Computed values

| compound | symmetry | case | theory | E_strain [meV per atom] | σ (uniaxial, tension positive) [GPa] |
|---|---|---|---|---|---|
| Sr2MgMoO6 | I4/m | -1.2% uniaxial strain along [100] | PBEsol | 1.115 | -2.453 |
| In3Ga3PAs5 | Pmm2 | +1.5% uniaxial strain along [001], other dimensions held | r²SCAN | 1.689 | 1.516 |